{"compound": "Pt-Zn compound Pt₄Zn", "space_group": "I4/m", "method": "DFT (r2SCAN)", "formation energy from the elements [eV/atom]": -0.26}
{"compound": "C₆H₆BrCuNO₄", "space_group": "P2₁/c", "method": "hybrid DFT (HSE06)", "calculated band gap Eg [eV]": 3.39}
{"compound": "C₅H₆Br₂S₅", "space_group": "P-1", "method": "r2SCAN+rVV10", "single-crystal elastic constant C24 [GPa]": 0.0, "single-crystal elastic constant C25 [GPa]": -0.5, "single-crystal elastic constant C26 [GPa]": -0.8, "single-crystal elastic constant C34 [GPa]": 2.1, "single-crystal elastic constant C35 [GPa]": -1.4, "single-crystal elastic constant C36 [GPa]": -0.6}
{"compound": "Ca-Y-Pd-Au compound CaYPdAu", "space_group": "Amm2", "method": "DFT (r2SCAN)", "volume-normalised absorption cross-section of a small spherical particle in water over 400–700 nm [μm²/μm³]": 26, "volume-normalised absorption cross-section of a small spherical particle in water over 700–1350 nm [μm²/μm³]": 6.7}
{"compound": "Mg3Zn2", "space_group": "P42/mnm", "method": "DFT (r2SCAN)", "formation energy from the elements [eV/atom]": -0.10}
{"compound": "EuIF", "space_group": "P4/nmm", "method": "r2SCAN+rVV10", "effective mass of conduction electrons within the a–b plane [mₑ]": 0.56, "conduction-band effective mass along c [mₑ]": 1.2}
{"compound": "Mg-Ni-In compound MgNiIn₂", "space_group": "Cmcm", "method": "DFT (r2SCAN)", "electronic density of states at the Fermi level N(EF) [per eV per atom]": 0.34}
{"compound": "orthorhombic SiAs2", "space_group": "Pbam", "method": "r2SCAN+rVV10", "electron band mass [mₑ]": 0.31}
{"compound": "silver bismuth zinc fluoride (Ag₂BiZnF₈)", "space_group": "P2/m", "method": "hybrid DFT (HSE06)", "calculated band gap Eg [eV]": 0.45}
{"compound": "La₃Ge₂Si₂", "space_group": "C2/m", "method": "DFT (r2SCAN)", "Fermi-level DOS projected onto La 5d orbitals (per eV per La atom)": 0.44, "Fermi-level DOS projected onto La 4f orbitals (per eV per La atom)": 0.072, "Fermi-level DOS projected onto Ge 4s orbitals (per eV per Ge atom)": 0.013, "Fermi-level DOS projected onto Ge 4p orbitals (per eV per Ge atom)": 0.21, "Fermi-level DOS projected onto Si 3p orbitals (per eV per Si atom)": 0.14}
{"compound": "cesium rubidium zinc oxide (Cs₃Rb₃Zn₂O₅)", "space_group": "Cm", "method": "DFT (r2SCAN)", "electron DOS effective mass [mₑ]": 0.41, "Nc at room temperature [per cm³]": 6.6e+18, "splitting between the lowest and second-lowest conduction bands [eV]": 1.35, "mh* [mₑ]": 15, "valence band DOS mass [mₑ]": 17, "NV (300 K) [per cm³]": 1.8e+21}
{"compound": "rubidium manganese hydride (Rb₃MnH₈)", "space_group": "P6₃mc", "method": "DFT (r2SCAN)", "electron band mass [mₑ]": 16.00}
{"compound": "ZrRh5P", "space_group": "P4/mmm", "method": "DFT (r2SCAN)", "Vzz(Zr) [×10²¹ V/m²]": -3.11, "asymmetry parameter of the electric field gradient at Zr": 0.00, "Zr quadrupolar coupling magnitude [MHz]": 13.2, "highest Zr NQR frequency [MHz]": 3.97, "Vzz(P) [×10²¹ V/m²]": 1.76, "asymmetry parameter of the electric field gradient at P": 0.00}
{"compound": "Hf-Mn compound Hf₂Mn₇", "space_group": "C2/m", "method": "DFT (r2SCAN)", "ρλ figure of merit along the worst transport axis [×10⁻¹⁶ Ω m²]": 40.6, "transport spin polarization [%]": 30}
{"compound": "Ag2CmO4", "space_group": "C2/c", "method": "hybrid DFT (HSE06)", "calculated minimum direct energy gap [eV]": 1.44, "calculated Eg^SOC [eV]": 1.22}
{"compound": "Sc2SiSb", "space_group": "Cmcm", "method": "DFT (r2SCAN)", "plasma frequency [eV]": 2.52, "rms electron group velocity at EF [×10⁵ m/s]": 4.17, "λ × ρ0 [×10⁻¹⁶ Ω m²]": 33.0, "lowest plasma frequency ωp [eV]": 1.65, "largest principal plasma frequency [eV]": 3.44, "best-axis ρλ [×10⁻¹⁶ Ω m²]": 17.2}